Calculated properties

- MgMnIn2Br6 (P-1, #2): r2SCAN+U+rVV10 mean atoms-in-molecules (AIM) charge on Mg 1.72 e, mean atoms-in-molecules (AIM) charge on Mn 1.38 e, mean atoms-in-molecules (AIM) charge on In 0.77 e, mean atoms-in-molecules (AIM) charge on Br -0.77 e
- Tm3InS6 (Pnnm): HSE06 hybrid DFT (remark: 4f levels left out) calculated energy band gap 1.85 eV
- NaTlF4 (P4/mmm): r2SCAN meta-GGA energy above the convex hull 0.0 meV per atom, energy of cohesion 3.49 eV atom⁻¹, calculated density 6.51 g/cm^3, ΔH_f (incl. SOC) -2.353 eV atom⁻¹
- VO2Te (C2/m, #12): r2SCAN meta-GGA mean local plus induced spin moment per V atom 2.32 μ_B
- C3H5NO2SZn (P2_12_12_1, #19): r2SCAN+rVV10 m*_h,b 2.0 m₀, m*_h,∥c 2.3 m₀, hole mass along the a-axis 3.3 m₀
- Mn2NiAl (I-4m2, #119): r2SCAN meta-GGA per-atom electron population of the occupied Mn(3d) states 5.7, mean energy of the filled manganese 3d states measured from the Fermi level -3.20 eV, per-atom electron population of the occupied Ni(3d) states 8.9, mean energy of the filled nickel 3d states measured from the Fermi level -2.42 eV, per-atom electron population of the occupied Al(3p) states 2.8, mean energy of the filled aluminum 3p states measured from the Fermi level -3.74 eV
- SrCr5S8 (Cm): r2SCAN meta-GGA per-atom electron population of the occupied Cr(3d) states 4.7, mean energy of the filled chromium 3d states measured from the Fermi level -3.23 eV, per-atom electron population of the occupied S(3p) states 4.8, mean energy of the filled sulfur 3p states measured from the Fermi level -4.28 eV
- Sc4MgCo (F-43m, #216): r2SCAN meta-GGA mean atoms-in-molecules (AIM) charge on Sc 1.00 e, mean atoms-in-molecules (AIM) charge on Mg -0.54 e, mean atoms-in-molecules (AIM) charge on Co -2.93 e
- Rb2Pb(SeO4)2 (R-3m, #166): r2SCAN shifted to the HSE06 gap n_∞ 1.79, high-frequency dielectric constant ε_∞ 3.19, real part of the complex refractive index at 589 nm 1.81, birefringence in the long-wavelength limit 0.007, Δn at 589 nm 0.005, Abbe number V_d 41
- KEuCu2Te4 (P4mm): r2SCAN+rVV10 logarithmic volume derivative of the magnetic moment 0.03, B 34.9 GPa
- MgZrZnAl (Pmmm): r2SCAN meta-GGA ρλ figure of merit along the worst transport axis 21.9 ×10⁻¹⁶ Ω m²
- Ba5Ga4 (C2/m, #12): r2SCAN meta-GGA per-atom electron population of the occupied Ba(5p) states 6.0, mean energy of the filled barium 5p states measured from the Fermi level -14.28 eV, per-atom electron population of the occupied Ga(4s) states 1.4, mean energy of the filled gallium 4s states measured from the Fermi level -5.89 eV, per-atom electron population of the occupied Ga(4p) states 2.9, mean energy of the filled gallium 4p states measured from the Fermi level -1.61 eV